Calculated properties

Compound; Symmetry; System; Functional; Remark; Result
ordered W0.8Mo0.2; Fmmm; -1.5% biaxial strain in the (100) plane; DFT (PBE); -; "longest distance from W to its first shell of neighbours 2.747 Å; strain normal to the (100) plane 1.314 %"
HfAgSi2; P4/nmm; -; DFT (PBE); doubtful: it includes the strain energy of another functional's geometry; formation energy -0.28 eV per atom